Computed values

Compound & Symmetry & Case & experimental value & Method & Remark & Result \\
\hline
Ga atom inserted into amorphous Zn₂SiO₄ & - & mean over cells' lowest sites & - & r2SCAN meta-GGA & not checked against measurements; a learned potential made the glass; a charge between them is left out, as it didn't stay on the guest & transition level (3+/+) above E_v 1.75 eV \\
wurtzite AlN & P63mc & Mg on Al's site next to a vacancy of Al, net spin 2 μB at charge -2 and 1 μB at charge -3 & - & DD-r2SCAN & the pair isn't bound at some charges & triple acceptor level (2-/3-) above E_v 3.45 eV; triple acceptor level (2-/3-) below E_c 3.19 eV \\
Zn4SeS3 & P-43m & interstitial W, an ordered alloy & - & HSE06 hybrid DFT & a lower state may be missing; spin-orbit coupling matters here, and is left out; less sure for a partly filled d or f shell; the host's gap may be too narrow; this method missed its lab check & triple donor level (3+/2+) above E_v 1.00 eV; triple donor level (3+/2+) below E_c 2.03 eV; double donor level (2+/+) above E_v 1.80 eV; double donor level (2+/+) below E_c 1.24 eV \\
GeSi₃ & P4̄m2, #115 & Ni atom occupying a Si lattice site (Ni_{Si}), an ordered alloy, on the 1c site with 4 Si neighbours at a mean 2.36 Å & - & HSE06 hybrid DFT & a charge may not be stable; less sure for a partly filled d or f shell; this method missed its lab check & donor level (+/0) above E_v 0.02 eV; donor level (+/0) below E_c 0.89 eV \\
1T-HfS₂ & - & Au at an interstitial site (Auᵢ) & - & DD-RSH-CAM & a lower state may be missing; spin-orbit coupling matters here, and is left out; less sure for a partly filled d or f shell; a charge may not be stable; this method missed its lab check & double donor level (2+/+) above E_v 0.49 eV; double donor level (2+/+) below E_c 1.58 eV \\
macedonite (PbTiO₃) & - & Mo atom occupying a Pb lattice site (Mo_{Pb}) & - & DD-RSH-CAM & less sure for a partly filled d or f shell & double donor level (2+/+) above E_v 2.17 eV; double donor level (2+/+) below E_c 1.69 eV \\
beta-Ga2O3 & C2/m & S on O's site next to a vacancy of O, on the O site with 3 Ga neighbours at a mean 1.91 Å and the O site with 4 Ga neighbours at a mean 2.01 Å, net spin 1 μB at charge +3 and 0 μB at charge +2 & - & HSE06 hybrid DFT & one charge is never the lowest (negative U); the same atoms are lower as another defect; the pair isn't bound at some charges & triple donor level (3+/2+) above E_v 0.44 eV; triple donor level (3+/2+) below E_c 3.77 eV \\
Si₂CN₄ & Aea2, #41 & Pt at an interstitial site (Ptᵢ) & - & DD-RSH-CAM & a lower state may be missing; spin-orbit coupling matters here, and is left out; less sure for a partly filled d or f shell; a charge may not be stable; the carriers may be the host's own; this method missed its lab check & triple donor level (3+/2+) above E_v 0.18 eV; triple donor level (3+/2+) below E_c 7.28 eV; triple acceptor level (2-/3-) above E_v 6.65 eV; triple acceptor level (2-/3-) below E_c 0.81 eV; transition level (3-/4-) above E_v 6.75 eV; transition level (3-/4-) below E_c 0.70 eV \\
monoclinic HfO2 & P21/c & N on O's site next to a vacancy of O, on the O site with 3 Hf neighbours at a mean 2.08 Å and the O site with 3 Hf neighbours at a mean 2.08 Å, net spin 0 μB at charge +3 and 1 μB at charge +2, in a metastable form at charge +2 & - & DD-r2SCAN & one charge is never the lowest (negative U) & triple donor level (3+/2+) above E_v 4.15 eV; triple donor level (3+/2+) below E_c 2.43 eV \\
3C-SiC & F4̄3m, #216 & Ga atom occupying a Si lattice site (Ga_{Si}), net spin 1 μB at charge 0 and 0 μB at charge -1 & SiC (3C, F-43m): defect level above the valence band = 0.344 eV (for Ga, 300 K, acceptor), defect level above the valence band = 0.343 eV (for Ga, 4 K, acceptor, photoluminescence) & HISS & this method missed its lab check & acceptor level (0/-) above E_v 0.47 eV; acceptor level (0/-) below E_c 2.28 eV \\
InAl3As4 & P-43m & interstitial Si, an ordered alloy & - & r2SCAN with HSE06 band edges & a charge may not be stable; a lower state may be missing & transition level (0/2-) above E_v 1.92 eV; transition level (0/2-) below E_c 0.23 eV \\
MgZnO₂ & Pmc2₁, #26 & Cu atom occupying a Zn lattice site (Cu_{Zn}), an ordered alloy & - & r2SCAN with HSE06 band edges & less sure for a partly filled d or f shell; the host's gap may be too narrow; this method missed its lab check & donor level (+/0) above E_v 1.21 eV; donor level (+/0) below E_c 2.66 eV; acceptor level (0/-) above E_v 3.24 eV; acceptor level (0/-) below E_c 0.62 eV \\
HfSiO₄ & I4₁/amd, #141 & Ni atom occupying a Hf lattice site (Ni_{Hf}) & - & r2SCAN with HSE06 band edges & less sure for a partly filled d or f shell; an unsure finite-size correction; the host's gap may be too narrow; this method missed its lab check & triple acceptor level (2-/3-) above E_v 6.46 eV; triple acceptor level (2-/3-) below E_c 0.78 eV \\
sinoite (Si₂N₂O) & - & Cu atom occupying a Si lattice site (Cu_{Si}), net spin 3 μB at charge 0 and 2 μB at charge -1 & - & HISS & this method missed its lab check & acceptor level (0/-) above E_v 1.70 eV; acceptor level (0/-) below E_c 5.73 eV \\
an extra Ag atom in phosphosilicate glass with one P to eight Si & - & mean over cells' lowest sites & - & r2SCAN+rVV10 on r2SCAN geometries & not checked against measurements; the glass is a bond-switching model & transition level (+/-) above E_v 4.06 eV \\
Si & - & pair made of substitutional As and Cl at an interstitial site (As_{Si}–Clᵢ), net spin 1 μB at charge +1 and 0 μB at charge 0, in a metastable form at charge 0 & - & HSE06 hybrid DFT & one charge is never the lowest (negative U) & donor level (+/0) above E_v 0.79 eV; donor level (+/0) below E_c 0.36 eV \\